First-principles data

Crystal; Symmetry; Method; Result
SrCd3Al2; P6/mmm; PBEsol+D3(BJ); calculated E_g 0.0 eV
TiPdSi; Pnma; PBEsol; bulk elastic modulus 182 GPa